Computed values

PdAl (P213), interstitial Al, in an open site, not as a dumbbell, lowest such form found
functional: RPBE + dilute-defect thermodynamics with r²SCAN vibrations
remark: not checked against measurements
log10 of the equilibrium defect concentration per lattice site at 400 °C in the stoichiometric crystal: -22.0
log10 ceq (per lattice site) at 400 °C, Al-rich by 0.2 at.%: -18.3
log10 ceq (per lattice site) at 400 °C, Pd-rich by 0.2 at.%: -25.5

Ir (Fm-3m), Ir_i, Ir-Ir dumbbell on Ir's site, oriented about ⟨100⟩
functional: PBEsol + dilute-defect thermodynamics with r²SCAN vibrations
remark: not checked against measurements
log₁₀ of the thermal-equilibrium defect concentration at 400 °C, in defects per lattice site: -59.0

Zr4Al3 (P6/mmm), Al_Zr, site of multiplicity 2 and symmetry 6mm
functional: RPBE + dilute-defect thermodynamics with r²SCAN vibrations
remark: not checked against measurements
log10 of the equilibrium defect concentration per lattice site at 400 °C in the stoichiometric crystal: -10.2
log10 ceq (per lattice site) at 400 °C, Al-rich by 0.2 at.%: -3.3
log10 ceq (per lattice site) at 400 °C, Zr-rich by 0.2 at.%: -17.1

TiSi2 (Fddd), Va_Ti, with a the shortest axis and c the longest
functional: r²SCAN + dilute-defect thermodynamics with r²SCAN vibrations
remark: this method missed its lab check on diffusion in compounds
log10 of the equilibrium defect concentration per lattice site at 400 °C in the stoichiometric crystal: -17.7
log10 ceq (per lattice site) at 400 °C, Si-rich by 0.2 at.%: -5.7
log10 ceq (per lattice site) at 400 °C, Ti-rich by 0.2 at.%: -26.8

Al3Sc (Pm-3m), Sc_Al antisite paired with an Al interstitial, lowest such form found
functional: PBEsol + dilute-defect thermodynamics with r²SCAN vibrations
remark: not checked against measurements
log10 of the equilibrium defect concentration per lattice site at 400 °C in the stoichiometric crystal: -28.0
log10 ceq (per lattice site) at 400 °C, Al-rich by 0.2 at.%: -34.9
log10 ceq (per lattice site) at 400 °C, Sc-rich by 0.2 at.%: -21.7

RhSi (P213), Si vacancy
functional: RPBE + dilute-defect thermodynamics with r²SCAN vibrations
remark: the same calculation in r2SCAN missed its lab check on diffusion in compounds
log10 of the equilibrium defect concentration per lattice site at 400 °C in the stoichiometric crystal: -7.0
log10 ceq (per lattice site) at 400 °C, Rh-rich by 0.2 at.%: -2.4
log10 ceq (per lattice site) at 400 °C, Si-rich by 0.2 at.%: -11.6

TaSi2 (P6222), Si_i, in an open site, not as a dumbbell, lowest such form found
functional: RPBE + dilute-defect thermodynamics with r²SCAN vibrations
remark: not checked against measurements
log10 of the equilibrium defect concentration per lattice site at 400 °C in the stoichiometric crystal: -28.6
log10 ceq (per lattice site) at 400 °C, Si-rich by 0.2 at.%: -23.3
log10 ceq (per lattice site) at 400 °C, Ta-rich by 0.2 at.%: -34.9

NbSi2 (P6222), Va_Nb
functional: r²SCAN + dilute-defect thermodynamics with r²SCAN vibrations
remark: this method missed its lab check on diffusion in compounds
log10 of the equilibrium defect concentration per lattice site at 400 °C in the stoichiometric crystal: -17.5
log10 ceq (per lattice site) at 400 °C, Nb-rich by 0.2 at.%: -32.2
log10 ceq (per lattice site) at 400 °C, Si-rich by 0.2 at.%: -3.8

Ti5Si3 (P63/mcm), Ti_Si
functional: PBEsol + dilute-defect thermodynamics with r²SCAN vibrations
remark: not checked against measurements
log10 of the equilibrium defect concentration per lattice site at 400 °C in the stoichiometric crystal: -10.7
log10 ceq (per lattice site) at 400 °C, Si-rich by 0.2 at.%: -23.6
log10 ceq (per lattice site) at 400 °C, Ti-rich by 0.2 at.%: -2.7

Al2Ca (Fd-3m), Al vacancy
functional: r²SCAN + dilute-defect thermodynamics with r²SCAN vibrations
remark: this method missed its lab check on diffusion in compounds
log10 of the equilibrium defect concentration per lattice site at 400 °C in the stoichiometric crystal: -9.0
log10 ceq (per lattice site) at 400 °C, Al-rich by 0.2 at.%: -11.2
log10 ceq (per lattice site) at 400 °C, Ca-rich by 0.2 at.%: -5.8

PdSi (Pnma), Si_Pd antisite paired with an Pd interstitial, lowest such form found
functional: r²SCAN + dilute-defect thermodynamics with r²SCAN vibrations
remark: not checked against measurements
log10 of the equilibrium defect concentration per lattice site at 400 °C in the stoichiometric crystal: -15.8
log10 ceq (per lattice site) at 400 °C, Pd-rich by 0.2 at.%: -19.9
log10 ceq (per lattice site) at 400 °C, Si-rich by 0.2 at.%: -12.4

Al2La (Fd-3m), Al_i, in an open site, not as a dumbbell, lowest such form found
functional: r²SCAN + dilute-defect thermodynamics with r²SCAN vibrations
remark: not checked against measurements
log10 of the equilibrium defect concentration per lattice site at 400 °C in the stoichiometric crystal: -19.8
log10 ceq (per lattice site) at 400 °C, Al-rich by 0.2 at.%: -16.7
log10 ceq (per lattice site) at 400 °C, La-rich by 0.2 at.%: -23.9

LaSi2 (I41/amd), Va_La
functional: r²SCAN + dilute-defect thermodynamics with r²SCAN vibrations
remark: this method missed its lab check on diffusion in compounds
log10 of the equilibrium defect concentration per lattice site at 400 °C in the stoichiometric crystal: -6.1
log10 ceq (per lattice site) at 400 °C, La-rich by 0.2 at.%: -13.3
log10 ceq (per lattice site) at 400 °C, Si-rich by 0.2 at.%: -2.5

Zr3Al (Pm-3m), Al_Zr
functional: PBEsol + dilute-defect thermodynamics with r²SCAN vibrations
remark: not checked against measurements
log10 of the equilibrium defect concentration per lattice site at 400 °C in the stoichiometric crystal: -5.8
log10 ceq (per lattice site) at 400 °C, Al-rich by 0.2 at.%: -2.7
log10 ceq (per lattice site) at 400 °C, Zr-rich by 0.2 at.%: -9.0

TiSi (Pnma), Va_Si
functional: r²SCAN + dilute-defect thermodynamics with r²SCAN vibrations
remark: this method missed its lab check on diffusion in compounds; uses lower magnetic states in which it wasn't relaxed
log10 of the equilibrium defect concentration per lattice site at 400 °C in the stoichiometric crystal: -16.4
log10 ceq (per lattice site) at 400 °C, Si-rich by 0.2 at.%: -27.6
log10 ceq (per lattice site) at 400 °C, Ti-rich by 0.2 at.%: -5.9

Al3Hf (I4/mmm), Hf vacancy, D022 structure
functional: PBEsol + dilute-defect thermodynamics with r²SCAN vibrations
remark: the same calculation in r2SCAN missed its lab check on diffusion in compounds
log10 of the equilibrium defect concentration per lattice site at 400 °C in the stoichiometric crystal: -13.7
log10 ceq (per lattice site) at 400 °C, Al-rich by 0.2 at.%: -6.1
log10 ceq (per lattice site) at 400 °C, Hf-rich by 0.2 at.%: -18.3

Al3Ta (I4/mmm), interstitial Al, Al-Al dumbbell on Al's site, oriented about ⟨001⟩, D022 structure
functional: RPBE + dilute-defect thermodynamics with r²SCAN vibrations
remark: not checked against measurements
log10 of the equilibrium defect concentration per lattice site at 400 °C in the stoichiometric crystal: -27.6
log10 ceq (per lattice site) at 400 °C, Al-rich by 0.2 at.%: -25.7
log10 ceq (per lattice site) at 400 °C, Ta-rich by 0.2 at.%: -29.0

Al3Zr (Pm-3m), Al_Zr
functional: PBEsol + dilute-defect thermodynamics with r²SCAN vibrations
remark: not checked against measurements
log10 of the equilibrium defect concentration per lattice site at 400 °C in the stoichiometric crystal: -10.6
log10 ceq (per lattice site) at 400 °C, Al-rich by 0.2 at.%: -6.2
log10 ceq (per lattice site) at 400 °C, Zr-rich by 0.2 at.%: -14.2

Ru2Si (Pnma), Ru on Si's site
functional: r²SCAN + dilute-defect thermodynamics with r²SCAN vibrations
remark: not checked against measurements
log10 of the equilibrium defect concentration per lattice site at 400 °C in the stoichiometric crystal: -7.5
log10 ceq (per lattice site) at 400 °C, Ru-rich by 0.2 at.%: -2.7
log10 ceq (per lattice site) at 400 °C, Si-rich by 0.2 at.%: -12.3

HfAl (Cmcm), Hf_Al
functional: PBEsol + dilute-defect thermodynamics with r²SCAN vibrations
remark: not checked against measurements
log10 of the equilibrium defect concentration per lattice site at 400 °C in the stoichiometric crystal: -8.3
log10 ceq (per lattice site) at 400 °C, Al-rich by 0.2 at.%: -14.0
log10 ceq (per lattice site) at 400 °C, Hf-rich by 0.2 at.%: -2.7

HfSi (Pnma), Hf vacancy
functional: PBEsol + dilute-defect thermodynamics with r²SCAN vibrations
remark: the same calculation in r2SCAN missed its lab check on diffusion in compounds
log10 of the equilibrium defect concentration per lattice site at 400 °C in the stoichiometric crystal: -17.0
log10 ceq (per lattice site) at 400 °C, Hf-rich by 0.2 at.%: -31.7
log10 ceq (per lattice site) at 400 °C, Si-rich by 0.2 at.%: -8.1

Pt2Al3 (P-3m1), Al_i, in an open site, not as a dumbbell, lowest such form found
functional: r²SCAN + dilute-defect thermodynamics with r²SCAN vibrations
remark: not checked against measurements
log10 of the equilibrium defect concentration per lattice site at 400 °C in the stoichiometric crystal: -10.6
log10 ceq (per lattice site) at 400 °C, Al-rich by 0.2 at.%: -6.3
log10 ceq (per lattice site) at 400 °C, Pt-rich by 0.2 at.%: -16.1

ScSi (Cmcm), Va_Si
functional: PBEsol + dilute-defect thermodynamics with r²SCAN vibrations
remark: the same calculation in r2SCAN missed its lab check on diffusion in compounds
log10 of the equilibrium defect concentration per lattice site at 400 °C in the stoichiometric crystal: -16.3
log10 ceq (per lattice site) at 400 °C, Sc-rich by 0.2 at.%: -2.9
log10 ceq (per lattice site) at 400 °C, Si-rich by 0.2 at.%: -23.8

Ni3Si (Pm-3m), Ni_i, Ni-Ni dumbbell on Ni's site, oriented about ⟨100⟩
functional: PBEsol + dilute-defect thermodynamics with r²SCAN vibrations
remark: not checked against measurements; uses lower magnetic states in which it wasn't relaxed
log10 of the equilibrium defect concentration per lattice site at 400 °C in the stoichiometric crystal: -23.4
log10 ceq (per lattice site) at 400 °C, Ni-rich by 0.2 at.%: -22.0
log10 ceq (per lattice site) at 400 °C, Si-rich by 0.2 at.%: -24.9

OsAl (Pm-3m), Os_Al
functional: RPBE + dilute-defect thermodynamics with r²SCAN vibrations
remark: not checked against measurements; uses lower magnetic states in which it wasn't relaxed
log10 of the equilibrium defect concentration per lattice site at 400 °C in the stoichiometric crystal: -6.6
log10 ceq (per lattice site) at 400 °C, Al-rich by 0.2 at.%: -10.6
log10 ceq (per lattice site) at 400 °C, Os-rich by 0.2 at.%: -2.7

CuAl2 (I4/mcm), Cu_i, in an open site, not as a dumbbell, lowest such form found
functional: RPBE + dilute-defect thermodynamics with r²SCAN vibrations
remark: not checked against measurements
log10 of the equilibrium defect concentration per lattice site at 400 °C in the stoichiometric crystal: -6.4
log10 ceq (per lattice site) at 400 °C, Al-rich by 0.2 at.%: -7.2
log10 ceq (per lattice site) at 400 °C, Cu-rich by 0.2 at.%: -5.6

Mo3Al (Pm-3n), interstitial Mo, in an open site, not as a dumbbell, lowest such form found
functional: PBEsol + dilute-defect thermodynamics with r²SCAN vibrations
remark: not checked against measurements
log10 of the equilibrium defect concentration per lattice site at 400 °C in the stoichiometric crystal: -51.5
log10 ceq (per lattice site) at 400 °C, Al-rich by 0.2 at.%: -53.2
log10 ceq (per lattice site) at 400 °C, Mo-rich by 0.2 at.%: -49.9

RuSi (Pm-3m), Va_Ru
functional: RPBE + dilute-defect thermodynamics with r²SCAN vibrations
remark: the same calculation in r2SCAN missed its lab check on diffusion in compounds
log10 of the equilibrium defect concentration per lattice site at 400 °C in the stoichiometric crystal: -4.3
log10 ceq (per lattice site) at 400 °C, Ru-rich by 0.2 at.%: -6.2
log10 ceq (per lattice site) at 400 °C, Si-rich by 0.2 at.%: -2.4

Mo5Si3 (I4/mcm), Si_Mo, site of multiplicity 16 and symmetry m..
functional: RPBE + dilute-defect thermodynamics with r²SCAN vibrations
remark: not checked against measurements
log10 of the equilibrium defect concentration per lattice site at 400 °C in the stoichiometric crystal: -14.1
log10 ceq (per lattice site) at 400 °C, Mo-rich by 0.2 at.%: -19.4
log10 ceq (per lattice site) at 400 °C, Si-rich by 0.2 at.%: -7.7

Al3Nb (I4/mmm), Nb_i, in an open site, not as a dumbbell, lowest such form found, D022 structure
functional: RPBE + dilute-defect thermodynamics with r²SCAN vibrations
remark: not checked against measurements
log10 of the equilibrium defect concentration per lattice site at 400 °C in the stoichiometric crystal: -46.4
log10 ceq (per lattice site) at 400 °C, Al-rich by 0.2 at.%: -55.3
log10 ceq (per lattice site) at 400 °C, Nb-rich by 0.2 at.%: -39.6

Ni5Al3 (Cmmm), Va_Ni, site of multiplicity 4 and symmetry 2mm, with the a axis shorter than b
functional: PBEsol + dilute-defect thermodynamics with r²SCAN vibrations
remark: the same calculation in r2SCAN missed its lab check on diffusion in compounds
log10 of the equilibrium defect concentration per lattice site at 400 °C in the stoichiometric crystal: -7.7
log10 ceq (per lattice site) at 400 °C, Al-rich by 0.2 at.%: -7.2
log10 ceq (per lattice site) at 400 °C, Ni-rich by 0.2 at.%: -8.1

Cu2Al3 (P-3m1), Va_Al, site of multiplicity 1 and symmetry -3m.
functional: RPBE + dilute-defect thermodynamics with r²SCAN vibrations
remark: the same calculation in r2SCAN missed its lab check on diffusion in compounds
log10 of the equilibrium defect concentration per lattice site at 400 °C in the stoichiometric crystal: -3.5
log10 ceq (per lattice site) at 400 °C, Al-rich by 0.2 at.%: -3.5
log10 ceq (per lattice site) at 400 °C, Cu-rich by 0.2 at.%: -3.5